First-principles data

## Fe$_{4}$RuTi$_{5}$ (#123)
MACE-MPA-0 (machine-learned potential) results
ΔE$_{f}$: -0.47 eV per atom

## Ga$_{2}$Mg$_{3}$Zn$_{3}$ (#63)
WC results
remark: doubtful: it includes the strain energy of another functional's geometry
ΔE$_{f}$: -0.08 eV per atom

## GaHf$_{4}$InN$_{2}$ (#187)
MS-B86bl results
remark: doubtful: it includes the strain energy of another functional's geometry
ΔE$_{f}$: -1.06 eV per atom

## INb$_{3}$Se$_{12}$ (#128)
DFT (LDA) results
remark: doubtful: it includes the strain energy of another functional's geometry
ΔE$_{f}$: -0.60 eV per atom

## Co$_{3}$IrPt$_{4}$Si$_{4}$ (#121)
SevenNet-l3i5 (machine-learned potential) results
ΔE$_{f}$: -0.58 eV per atom

## Ti2CuAl4 (R3m)
DFT-r2SCAN results
ΔE$_{f}$: -0.11 eV per atom

## Ag$_{5}$Ba$_{3}$ (#63)
MACE-MPA-0 (machine-learned potential) results
ΔE$_{f}$: -0.29 eV per atom

## CuF$_{6}$NaTi (#149)
DFT-r2SCAN results
ΔE$_{f}$: -3.01 eV per atom

## Hf$_{2}$N$_{4}$NbTi (#119)
MACE-MPA-0 (machine-learned potential) results
ΔE$_{f}$: -1.59 eV per atom

## Al$_{2}$AuTi (#123)
DFT-r2SCAN results
ΔE$_{f}$: -0.55 eV per atom

## Mo$_{3}$Ti$_{5}$ (#123)
vdW-DF3-opt2 results
remark: doubtful: it includes the strain energy of another functional's geometry
ΔE$_{f}$: -0.06 eV per atom

## Sr2Ir3Rh (R-3m)
DFT (LDA) results
remark: doubtful: it includes the strain energy of another functional's geometry
ΔE$_{f}$: -0.24 eV per atom

## Al$_{6}$La$_{2}$Zn$_{3}$ (#189)
DFT-HSE06 results
remark: doubtful: it includes the strain energy of another functional's geometry
ΔE$_{f}$: -0.42 eV per atom

## AgCo$_{2}$Cu (#139)
DFT-PBEsol results
ΔE$_{f}$: 0.36 eV per atom

## Y4BS3 (Cmmm)
PET-OMat-S (machine-learned potential) results
ΔE$_{f}$: -1.66 eV per atom

## Ga$_{6}$Sr (#123)
optB88-vdW results
remark: doubtful: it includes the strain energy of another functional's geometry
ΔE$_{f}$: -0.28 eV per atom

## IrPtTi (#194)
vdW-DF3-opt2 results
remark: doubtful: it includes the strain energy of another functional's geometry
ΔE$_{f}$: -0.78 eV per atom

## Fe2Ni (Cmcm)
PET-OMat-S (machine-learned potential) results
ΔE$_{f}$: 0.01 eV per atom

## AuGa$_{2}$Pt (#164)
DFT-r2SCAN results
ΔE$_{f}$: -0.46 eV per atom

## BLiSe$_{2}$ (#122)
RPA@r²SCAN results
ΔE$_{f}$: -0.71 eV per atom

## PtCu6 (I4/mmm)
PET-OMat-S (machine-learned potential) results
ΔE$_{f}$: -0.04 eV per atom

## AlInMg$_{4}$Ru$_{2}$ (#12)
TM results
remark: doubtful: it includes the strain energy of another functional's geometry
ΔE$_{f}$: -0.06 eV per atom

## ZrOs3B2 (P6/mmm)
DFT-PBEsol results
ΔE$_{f}$: -0.34 eV per atom

## As$_{2}$BaCa (#189)
DFT-r2SCAN results
ΔE$_{f}$: -1.27 eV per atom